1. Rb$_{3}$La$_{3}$Ta$_{5}$ReO$_{21}$ in P1, no. 1: r2SCANh theoretical E$_{gap}$ with SO coupling 1.72 eV, mass density 6.95 g/cm^3, E$_{hull}$ (compound itself excluded from the hull) 24 meV atom⁻¹
2. BaIrGa4 in Pmma, (012) surface: r²SCAN work function 3.58 eV
3. TiNb$_{6}$MoO$_{20}$ in Pm, no. 6: rev-vdW-DF2 enthalpy of formation -2.70 eV per atom
4. PtIn in C2/m, no. 12, (51$\bar{1}$) surface: r²SCAN E$_{surf}$ 1.11 J/m²
5. CsLa$_{2}$Ir$_{2}$Si$_{7}$ in Cmcm, no. 63: r²SCAN (remark: with spin-orbit coupling) E$_{hull}$ (compound itself excluded from the hull) 71 meV atom⁻¹
6. NaLiZnSnS$_{4}$ in I$\bar{4}$, no. 82: r2SCAN+rVV10 modulus of rigidity (G) 13 GPa, Young modulus 35 GPa
7. TiGeSi in Cmcm, no. 63: GGA-PBEsol modulus of rigidity (G) 97 GPa, Young modulus 233 GPa
8. monazite-type LaAsO$_{4}$: HSE static dielectric constant ε$_{0}$ 13.2
9. Nb3W2Si3C in C2/m, (001) surface: r2SCAN+rVV10 E$_{surf}$ 2.70 J/m²
10. RbCaAu$_{2}$As$_{2}$ in P6$_{3}$/mmc, no. 194: r²SCAN enthalpy of formation -0.74 eV per atom
11. Ga$_{2}$S$_{3}$ in R$\bar{3}$m, no. 166: rev-vdW-DF2 theoretical bandgap energy 0.07 eV; vs observed: Ga2S3 (Cc): band gap 3.2 eV
12. VTcSi4 in Cmmm: r²SCAN enthalpy of formation -0.50 eV per atom